First-principles data

Calculations on substitutional chlorine on the selenium site in kesterite Ag2ZnGeSe4 (1 in every 16 substituted) with r²SCAN yield a total magnetic moment per cell of 1 Bohr magnetons and a largest local magnetic moment (spin contribution) of 0.214 Bohr magnetons.
With GGA-PBEsol, we obtain for substitutional palladium on the copper site in CuGaTi2O6 (R3) (1 in every 4 substituted) a total magnetic moment per cell of 1 Bohr magnetons and a largest local magnetic moment (spin contribution) of 0.678 Bohr magnetons.
With GGA-PBEsol, we obtain for a neutral As-on-Al antisite in GaAl2BAs4 (Pmm2) (64-atom cell) (remark: doubtful) a total magnetic moment per cell of 0.208 Bohr magnetons and a largest local magnetic moment (spin contribution) of 0.020 Bohr magnetons.
With MS-B86bl, we obtain for a neutral oxygen self-interstitial in ZnMnAsO (P4/nmm) (cell size N_atoms = 32) (remark: doubtful) a total magnetic moment per cell of 1.181 Bohr magnetons.
Calculations on substitutional germanium on the oxygen site in Ca4IrO6 (R-3c) (1 in every 24 substituted) with r²SCAN yield a total magnetic moment per cell of 2 Bohr magnetons and a largest local magnetic moment (spin contribution) of 0.447 Bohr magnetons.
Calculations on substitutional platinum on the cadmium site in zinc-blende CdS (F-43m) (1 in every 16 substituted) with GGA-PBEsol yield a total magnetic moment per cell of 2 Bohr magnetons and a largest local magnetic moment (spin contribution) of 0.721 Bohr magnetons.
Calculations on substitutional bismuth on the sulfur site in Ag3AsS4 (I-42m) (1 in every 32 substituted) with SCAN+rVV10 yield a total magnetic moment per cell of 1 Bohr magnetons and a largest local magnetic moment (spin contribution) of 0.248 Bohr magnetons.
With r²SCAN, we obtain for a neutral tin monovacancy in anatase-type SnO2 (cell size N_atoms = 30) a total magnetic moment per cell of 4 Bohr magnetons and a largest local magnetic moment (spin contribution) of 0.686 Bohr magnetons.
Calculations on substitutional tantalum on the bismuth site (site 1 of 3) in nevskite (BiSe) (1 in every 18 substituted) with r2SCAN+rVV10 (remark: doubtful: the moment doesn't fit the electron count, so bands are partly filled on this k-mesh) yield a total magnetic moment per cell of 1.803 Bohr magnetons and a largest local magnetic moment (spin contribution) of 0.907 Bohr magnetons.
Calculations on Bi substituting for Te (next to 3 Ba, 2 Ca and 1 Sr) in Ba2SrCaTe4 (P2/m) (1 in 16) with AM05 yield a total magnetic moment per cell of 0.996 Bohr magnetons and a largest local magnetic moment (spin contribution) of 0.297 Bohr magnetons.
Calculations on a neutral oxygen monovacancy (next to 2 H) in kieserite-type H2NiSeO5 (cell size N_atoms = 36) with MS-B86bl yield a total magnetic moment per cell of 8 Bohr magnetons, a largest local magnetic moment (spin contribution) of 1.690 Bohr magnetons and a median of the energy distribution of optical transitions of 9.168 eV.
Calculations on substitutional niobium on the vanadium site in Rb2VAs2 (Ibam) (1 in every 6 substituted) with GGA-PBEsol (remark: doubtful: it relaxed to a cell whose proportions differ from the given one's by over 8%) yield a total magnetic moment per cell of 6.003 Bohr magnetons and a largest local magnetic moment (spin contribution) of 1.275 Bohr magnetons.
With GGA-PBEsol, we obtain for substitutional phosphorus on the oxygen site (6-fold site) in BaLa2PdO5 (P4/mbm) (1 in every 20 substituted) a total magnetic moment per cell of 1 Bohr magnetons and a largest local magnetic moment (spin contribution) of 0.266 Bohr magnetons.
With mTASK, we obtain for a neutral Sb vacancy in CoSb2O6 (P-31m) (27-atom cell) (remark: not the ground state) a total magnetic moment per cell of 14 Bohr magnetons and a largest local magnetic moment (spin contribution) of 3.136 Bohr magnetons.
Calculations on Dy substituting for Lu in Lu2Sn2O7 (Fd-3m) (1 in 8) with PBEsol+SOC yield a total magnetic moment per cell of 4.912 Bohr magnetons, a largest local magnetic moment (spin contribution) of 4.746 Bohr magnetons and a magnitude of the largest atomic orbital magnetic moment of 2.570 Bohr magnetons.
Calculations on substitutional bismuth on the silicon site (site 3 of 6) in ordered Sn0.3Ge0.1Si0.6 (Cm) (1 in every 18 substituted) with HSE (remark: doubtful) yield a total magnetic moment per cell of 1 Bohr magnetons.
With PBEsol+D3(BJ), we obtain for Au substituting for Te in TeO3 (R-3c) (12.5% Au) a total magnetic moment per cell of 0.996 Bohr magnetons and a largest local magnetic moment (spin contribution) of 0.095 Bohr magnetons.
Calculations on substitutional bismuth on the germanium site in thortveitite-type Sc2Ge2O7 (1 in every 6 substituted) with TASK yield a total magnetic moment per cell of 1 Bohr magnetons and a largest local magnetic moment (spin contribution) of 0.237 Bohr magnetons.
With LDA, we obtain for substitutional sulfur on the chlorine site in K4AuCl3 (Pm-3m) (1 in every 12 substituted) a total magnetic moment per cell of 1 Bohr magnetons and a largest local magnetic moment (spin contribution) of 0.781 Bohr magnetons.
With GGA-PBEsol, we obtain for a neutral chlorine self-interstitial in Cs2RhF4Cl2 (I4/mmm) (cell size N_atoms = 36) (remark: doubtful: the moment doesn't fit the electron count, so bands are partly filled on this k-mesh) a total magnetic moment per cell of 1.946 Bohr magnetons and a largest local magnetic moment (spin contribution) of 0.563 Bohr magnetons.
With r2SCAN+D3(BJ)-ATM, we obtain for substitutional sodium on the magnesium site (site 1 of 2) in Mg3In2Ge3N8 (P-4) (1 in every 6 substituted) a total magnetic moment per cell of 1 Bohr magnetons and a largest local magnetic moment (spin contribution) of 0.391 Bohr magnetons.
With OFR2, we obtain for substitutional bismuth on the zinc site in hardystonite (Ca2ZnSi2O7) (1 in every 4 substituted) a total magnetic moment per cell of 1 Bohr magnetons and a largest local magnetic moment (spin contribution) of 0.341 Bohr magnetons.
Calculations on substitutional bismuth on the magnesium site in MgAl2O4 spinel (1 in every 8 substituted) with GGA-PBEsol yield a total magnetic moment per cell of 0.926 Bohr magnetons and a largest local magnetic moment (spin contribution) of 0.107 Bohr magnetons.
With HISS, we obtain for a neutral cobalt monovacancy in Co3AuN (Pm-3m) (cell size N_atoms = 35) a total magnetic moment per cell of 35.81 Bohr magnetons and a largest local magnetic moment (spin contribution) of 1.868 Bohr magnetons.
With GGA-PBEsol, we obtain for neutral antisite sulfur on the lead sublattice (next to 5 S and 1 Se) in ordered PbS0.75Se0.25 (Fmm2) (cell size N_atoms = 32) (remark: doubtful: the moment doesn't fit the electron count, so bands are partly filled on this k-mesh) a total magnetic moment per cell of 1.274 Bohr magnetons and a largest local magnetic moment (spin contribution) of 0.356 Bohr magnetons.
Calculations on substitutional magnesium on the lithium site (site 1 of 2) in Li3IrO4 (P-1) (1 in every 18 substituted) with GGA-PBEsol (remark: doubtful) yield a total magnetic moment per cell of 0.134 Bohr magnetons and a largest local magnetic moment (spin contribution) of 0.742 Bohr magnetons.
Calculations on substitutional sulfur on the chlorine site (2-fold site) in K2NaIrCl6 (I4/m) (1 in every 18 substituted) with ωB97X yield a total magnetic moment per cell of 1 Bohr magnetons and a largest local magnetic moment (spin contribution) of 0.452 Bohr magnetons.
Calculations on Hf substituting for Gd in GdVO4 (I41/amd) (1 in 6) with GGA-PBEsol (remark: doubtful) yield a total magnetic moment per cell of 34.81 Bohr magnetons and a largest local magnetic moment (spin contribution) of 6.862 Bohr magnetons.
With r²SCAN, we obtain for substitutional sodium on the magnesium site in zincblende MgTe (1 in every 16 substituted) (remark: doubtful) a total magnetic moment per cell of 1 Bohr magnetons.
Calculations on substitutional gold on the tin site in Ruddlesden-Popper Ba2SnO4 (1 in every 5 substituted) with TASK yield a total magnetic moment per cell of 1 Bohr magnetons and a largest local magnetic moment (spin contribution) of 0.403 Bohr magnetons.
Calculations on a neutral P-on-Se antisite (site 4 of 4) in KTiPSe5 (P-1) (32-atom cell) with GGA-PBEsol yield a total magnetic moment per cell of 1 Bohr magnetons and a largest local magnetic moment (spin contribution) of 0.243 Bohr magnetons.
Calculations on substitutional platinum on the cobalt site in MgZrIrCo (F-43m) (1 in every 8 substituted) with HSEsol (remark: doubtful) yield a total magnetic moment per cell of 1.802 Bohr magnetons.